{"formula": "BN", "sg": "F-43m", "case": "Be on B's site next to C on N's site, charge 0, C3v symmetry", "xc": "HSE06 at r²SCAN's lattice", "mean C–B distance (defect C to 3 B neighbours) [Å]": 1.552, "mean Be–N distance (defect Be to 3 N neighbours) [Å]": 1.583}